compound  symmetry  system  method  remark  result
Ca2TiSnO6  P4/mmm  -  DFT (PBEsol)  -  average volume per atom 12 Å^3/atom
K2PtC2  P-3m1  +3% uniaxial strain along [11-20], other dimensions held  GLLB-SC  doubtful  hole effective mass (harmonic mean over directions) 0.569 m_e